[SevenNet-l3i5 (machine-learned potential)] tetragonal AgO₄I (I4̄2m, #121): formation enthalpy = -0.08 eV per atom
[DFT-r2SCAN] monoclinic yttrium scandium nitride Y₂Sc₃N₅ (C2/m, #12), neutral N-site vacancy (V_{N}) (next to 2 Sc and 4 Y), 30-atom cell, from the pure elements: formation enthalpy = 3.88 eV
[DFT-PBE] trigonal chromium iron telluride CrFeTe₂ (P3̄m1, #164), (101̄0) surface, 3.5 Å film: net spin moment = 1.49 μB/atom
[DFT-r2SCAN] InSe (R3m), sheet, 2 layers: ionisation energy = 5.91 eV